[HSE06-D3(BJ) on r²SCAN+rVV10 geometries] bilayer of GaSe-type Ga2SeTe (Se-Ga-Ga-Te from the bottom) on SnSe2 in AbC CaaC stacking, sites lettered from the bottom, anions in capitals, strained to a common lattice (remark: not checked against measurements; sensitive to the layer spacing, which this method didn't relax): energy relative to AbC AbbA stacking = 134.41 meV per unit cell
[r²SCAN+rVV10] bilayer of GaSe-type GaInS2 (S-Ga-In-S from the bottom) on ZrS2 in AbC BccB stacking, sites lettered from the bottom, anions in capitals, strained to a common lattice (remark: not checked against measurements): energy relative to AbC AbbA stacking = 11.94 meV per unit cell, interlayer spacing between the facing atomic planes = 3.143 Å, electrostatic potential step (vacuum above minus below) = -399.9 mV, interlayer shear mode of rigid layers = 14.4 cm-1, interlayer breathing mode of rigid layers = 33.2 cm-1, electron transfer from the lower layer to the upper = -0.89 ×10¹² cm⁻²
[r²SCAN+rVV10] bilayer of GaSe-type Ga2SeTe (Se-Ga-Ga-Te from the bottom) on ZrSe2 with its upper layer shifted 1/6 of the cell's long diagonal from AbC CaaC stacking, sites lettered from the bottom, anions in capitals, strained to a common lattice, AbC AbbA is at 1/3 (remark: not checked against measurements): energy relative to AbC AbbA stacking = 53.42 meV per unit cell, interlayer spacing between the facing atomic planes = 3.538 Å, electrostatic potential step (vacuum above minus below) = 443.3 mV
[HSE06-D3(BJ) on r²SCAN+rVV10 geometries] bilayer of GaSe-type Ga2SSe (S-Ga-Ga-Se from the bottom) on ZrS2 midway between AbC AbbA and AbC BccB stacking, sites lettered from the bottom, anions in capitals, strained to a common lattice (remark: not checked against measurements; sensitive to the layer spacing, which this method didn't relax): energy relative to AbC AbbA stacking = 30.45 meV per unit cell